ordered Hf0.5Zr0.5S2 [C2/c] by HSE06+D3 -> median of the energy distribution of optical transitions 6.092 eV
Bi2OS2 [Cmc21] by evGW0@PBEsol -> median of the energy distribution of optical transitions 4.355 eV
NaAg3Al2B2S8 [C2] by HSE06+BSE -> median of the energy distribution of optical transitions 6.199 eV
Na5AgAs2S8 [Pm] by HSE -> median of the energy distribution of optical transitions 7.707 eV
rocksalt magnesium selenide [Fm-3m] by r2SCAN+rVV10 -> median of the energy distribution of optical transitions 6.361 eV
CsZnAgS2 [Cmme] by GGA-PBEsol -> median of the energy distribution of optical transitions 5.502 eV
ordered AgBTe0.25S0.25Se1.5 [P1] by evGW0@PBEsol -> median of the energy distribution of optical transitions 5.492 eV
MgHfN2 [Fdd2] by GGA-PBEsol (remark: doubtful: it relaxed to a cell whose proportions differ from the given one's by over 8%) -> median of the energy distribution of optical transitions 6.204 eV
Ca2MgTe2S [Immm] by HSE -> median of the energy distribution of optical transitions 6.030 eV
CuGaBr4 [C2] by GW (G₀W₀@HSE06) -> median of the energy distribution of optical transitions 9.810 eV
Na5AgAs2 [C2/m] by M06-HF -> median of the energy distribution of optical transitions 7.776 eV
Sc4TaNb3O16 [C2] by GGA-PBEsol -> median of the energy distribution of optical transitions 6.683 eV, enthalpy of mixing ΔH_mix from the Pnc2 end members ScTaO4 and ScNbO4 0.424 meV per atom
BeZnHg3Te5 [Pm] by LC-ωPBE -> median of the energy distribution of optical transitions 9.218 eV
cadmium hafnate (CdHfO3) [R-3] by GGA-PBEsol -> median of the energy distribution of optical transitions 7.866 eV
Ba2ZnAsSb [Cmc21] by HSE -> median of the energy distribution of optical transitions 3.213 eV
Na2Li2HfO4 [P-1] by mBEEF -> median of the energy distribution of optical transitions 9.363 eV
CuAg3N4C4O4 [P-1] by HSE06+D3(BJ) -> median of the energy distribution of optical transitions 6.549 eV
SeO2 [Pmc21] by LAK -> median of the energy distribution of optical transitions 7.781 eV
MgSn2O3 [C2/m] by HSE -> median of the energy distribution of optical transitions 5.689 eV
ZnAlNO [Pca21] by GGA-PBEsol -> median of the energy distribution of optical transitions 8.373 eV
BaAu2GeS2Se2 [P21212] by TASK -> median of the energy distribution of optical transitions 6.311 eV
KAlSe2 [C2/c] by HSE06+BSE -> median of the energy distribution of optical transitions 6.067 eV
ordered FeSi4As1.5P2.5 [P1] by HSE -> median of the energy distribution of optical transitions 4.788 eV
HfSn2S6 [C2/m] by HSE06+D3(BJ) -> median of the energy distribution of optical transitions 6.417 eV
Ag3ScAl2O6 [C2/m] by BEEF-vdW -> median of the energy distribution of optical transitions 4.930 eV, enthalpy of mixing ΔH_mix from the R-3m end members AgAlO2 and AgScO2 27.06 meV per atom
ordered Sn1.5Ge0.5O3 [R3] by rev-vdW-DF2 -> median of the energy distribution of optical transitions 6.065 eV, enthalpy of mixing ΔH_mix from the R-3 end members Sn2O3 and Ge2O3 39.42 meV per atom
Sr2GeAs2 [P21/c] by HSEsol -> median of the energy distribution of optical transitions 3.624 eV
Be4Si4SbNAs6 [P1] by GW (G₀W₀@r2SCAN) -> median of the energy distribution of optical transitions 5.121 eV
HfZrTiPtS8 [P2/m] by rev-vdW-DF2 -> median of the energy distribution of optical transitions 2.556 eV
Si2AsNO [P21] by HSE -> median of the energy distribution of optical transitions 7.023 eV
Si4AsN3O2 [P1] by HSE -> median of the energy distribution of optical transitions 9.347 eV
ordered Sc2Si0.5Ge1.5O7 [R-3m] by r2SCAN0 -> median of the energy distribution of optical transitions 11.85 eV